Simulation summary

[r2SCAN+SOC] Ta4CoSi (P4/mcc): density of electronic states g(E) within roughly 0.4 eV on either side of the Fermi level = 0.690 states/eV per atom
[HSE06 hybrid DFT] TiPd2Sn, (100) film, about 8 Å thick ({110} on the underlying tetragonal axes), with Ni for the outermost Pd (remark: doubtful): work function φ = 4.14 eV
[r2SCAN+SOC] rhombohedral LaYS2(11-20) surface (R-3m), 3.9 Å film (remark: doubtful): density of electronic states g(E) within roughly 0.2 eV on either side of the Fermi level = 0.967 states/eV per atom
[DFT (PBEsol)] LaPo (Fm-3m): density of electronic states g(E) within roughly 0.4 eV on either side of the Fermi level = 0.740 states/eV per atom
[DFT-LDA] SnMoSe4, Te substituting for Se (next to 2 Mo and 1 Sn) in a sheet, 1 in 24 (remark: doubtful): work function φ = 5.66 eV
[r2SCAN meta-GGA] orthorhombic Pd3Te2(100) surface (Cmcm), 5.8 Å film: work function φ = 4.64 eV
[rVV10] 1T'-TaTe2 (C2/m) (remark: doubtful: a reported test of magnetic order or of stability may not show what is said of it): density of electronic states g(E) within roughly 0.4 eV on either side of the Fermi level = 0.434 states/eV per atom
[BEEF-vdW] LaPdGaAl2, thin (100)-oriented layer, about 9 Å thick ({100} on the underlying tetragonal axes), with In for the outermost Al: work function φ = 4.20 eV